HSE06 gives Al4CO4 (Cmc21, orthorhombic) (+1% biaxial strain in the (001) plane) a calculated bandgap of 5.18 eV.
HSE06 gives CdTa2O6 (Imm2, orthorhombic) a calculated minimum vertical band gap of 4.233 eV and a m_h* (harmonic average over directions) of 1.803 m_0.
MACE-MPA-0 (machine-learned potential) gives Ba2SrCu3O6 (C2/m, monoclinic) a transverse wave speed c_T in a polycrystalline solid of 3.068 km/s and a Debye temperature derived from elastic moduli of 412.1 K.
rMS-RPBEl gives Ba2Ni2Pt (P-3m1, trigonal) a ΔH_f of -0.28 eV per atom.
r²SCAN gives MgZnHgO3 (P2/m, monoclinic) (-2% uniaxial strain along [001]) (remark: doubtful: two programs disagree under PBEsol) a shortest Hg nearest-neighbour distance of 1.983 Å and a maximum first-shell bond length around mercury of 1.985 Å.
r²SCAN predicts that HfTi5C6 (P-3m1, trigonal) has a ΔH_f of -1.03 eV per atom.
PBEsol gives LaTi2SnC (P4/mmm, tetragonal) a B_0 of 106 GPa.
rVV10 gives TiSnTe4 (P3m1, trigonal) a single-crystal elastic constant C33 of 33.37 GPa, a single-crystal elastic constant C44 of 3.11 GPa and a ν_VRH of 0.386.
SCAN+rVV10 predicts that Ca2MgNSb (P4/mmm, tetragonal) has a volume per atom of 20.5 Å³ per atom.
PBEsol gives TiTaNbRu3 (P3m1, trigonal) a volume per atom of 15.1 Å³ per atom.
HSE06 predicts that Mn2FePt9 (P-3m1) has a volume per atom of 14.9 Å³ per atom.
MACE-MPA-0 (machine-learned potential) gives Ag3As11 (Cm, monoclinic) (-2% biaxial strain in the (001) plane) a lowest zone-center optical phonon frequency (negative if imaginary) of 37.42 cm^-1.
r²SCAN predicts that RhCuTe4 (P2/m, monoclinic) (+1.6% uniaxial strain along [100], other dimensions held) (remark: without LO-TO splitting) has a highest-frequency Γ mode without LO–TO splitting of 227 cm^-1.
r²SCAN predicts that Cs2SeI4 (I4/mmm, tetragonal) (-1.5% biaxial strain in the (001) plane) has an energy difference ΔE with respect to the unstrained lattice of 0.989 meV/atom and an average in-plane stress (tensile positive) of -0.211 GPa.
CAM-B3LYP gives BaCuP (P-6m2) a calculated minimum vertical band gap of 4.127 eV.
WC gives HfAuAgZn (F-43m, cubic) a lowest zone-center optical phonon frequency (negative if imaginary) of 110.6 cm^-1.
MVS predicts that CuAuAl2S4 (I-4, tetragonal) has a m_e* of 0.25 m_0.
r2SCAN+D3(BJ) gives RbK2AgO2 (I4/mmm, tetragonal) a ΔH_f of -1.09 eV per atom.
r²SCAN predicts that LaRu2GeP (I4mm, tetragonal) has an a-axis lattice constant of 4.178 Å, a lattice constant c of 10.27 Å, a ρ_calc of 8.236 g/cm^3 and an average nearest-neighbor distance of 2.531 Å.
SevenNet-l3i5 (machine-learned potential) predicts that RuCo3 (R-3m, rhombohedral) (remark: without LO-TO splitting) has a highest-frequency Γ mode without LO–TO splitting of 278 cm^-1.
PET-MAD-S 1.6 (machine-learned potential) gives zinc blende MgSe (F-43m, cubic) (-1.5% biaxial strain in the (110) plane) a directionally averaged lattice thermal conductivity κ_L at 300 K of 23.90 W/m·K and an orientation-averaged phonon thermal conductivity at 300 K for isotopically pure material of 26.31 W/m·K.
HSE06 gives SnTiO3 (P21/m, monoclinic) (-2.4% biaxial strain in the (010) plane) a calculated minimum vertical band gap of 3.101 eV.
r²SCAN gives MgAuZn2 (I4/mmm, tetragonal) a ρ(300 K) of 6.9 μΩ-cm.
PBE0 predicts that ZrSSe (P21/m, monoclinic) (remark: doubtful: it includes the strain energy of another functional's geometry) has a ΔE relative to P3m1 of -0.65 meV/atom.
LDA gives L12 Ni3Fe (Pm-3m, cubic) a ΔH_f of -0.06 eV per atom.
PET-OMat-S (machine-learned potential) gives NbTi2Ru (P4/mmm) a Hill shear modulus of 58.49 GPa, an E_Hill of 156.6 GPa, a single-crystal elastic constant C11 of 257.9 GPa, a single-crystal elastic constant C12 of 139.2 GPa, a single-crystal elastic constant C13 of 117.1 GPa and a single-crystal elastic constant C33 of 206.5 GPa.
HISS predicts that TiNb5 (Cmmm, orthorhombic) (at 7.5 GPa) has a volume per atom of 17.0 Å³ per atom.
rVV10 predicts that TeO2 (P42/mbc, tetragonal) has a lowest zone-center optical phonon frequency (negative if imaginary) of -73.14 cm^-1.
r²SCAN gives MgCdSeS (I41md, tetragonal) an a-axis lattice constant of 5.467 Å, a lattice constant c of 10.96 Å, a ρ_calc of 5.024 g/cm^3 and an average nearest-neighbor distance of 2.654 Å.
PET-OMat-S (machine-learned potential) predicts that CdC2N2Se2 (C2/c, monoclinic) has a volume per atom of 24.1 Å³ per atom.
PBEsol gives SrPdCd4 (P-6m2, hexagonal) a lowest zone-center optical phonon frequency (negative if imaginary) of 44.47 cm^-1.
PBEsol+SOC predicts that Ti3Zn2Cd (Cmmm) has a DOS within ~0.2 eV of E_F of 1.063 states/eV per atom, a maximum local spin moment of 0.475 Bohr magnetons and a largest absolute orbital contribution to an atom's magnetic moment of 0.010 Bohr magnetons.